Calculated properties

We ran HSE06 on monoclinic BaHfBi2O8 (barium hafnium bismuth oxide) (C2/m) (remark: doubtful: two programs disagree under PBEsol) and found that its conduction-band effective mass is 0.36 mₑ. When In2Al2BP5 (Cm) (-1.2% biaxial strain in the (010) plane) is calculated with evGW0@r2SCAN, the calculated E_gap is 1.5 eV. When HgGa4As4S (R3m) is calculated with PBEsol, the enthalpy of formation is -0.3 eV per atom. When tetragonal Mn-Fe-Pt-Ni compound Mn2FePtNi2 (P4mm) is calculated with PBEsol+SOC, the total magnetic moment per atom is 1.9 Bohr magnetons per atom. We ran r2SCAN on rhombohedral In6AlP3As4 (R3m) (P = 2 GPa) and found that its ΔV/V is -2.445 %. We ran SevenNet-0 (machine-learned potential) on orthorhombic ordered Ca2Si0.5Ge0.5O4 (Cmmm) and found that its average volume per atom is 11 Å^3/atom. When K2CdSnI6 (R3) (+2% biaxial strain in the (0001) plane) is calculated with HSE06, the calculated minimum direct band gap is 2.340 eV, the hole effective mass m_h* harmonically averaged over directions is 0.755 mₑ, the strain energy per atom is 2.678 meV/atom and the avg. in-plane stress (+ = tension) is 0.503 GPa. We ran OFR2 on tetragonal Sc6AlGaO (scandium aluminum gallium oxide) (P42/mmc) (remark: doubtful: it includes the strain energy of another functional's geometry) and found that its total energy with respect to the F-43m-ordered phase is 0.053 meV/atom.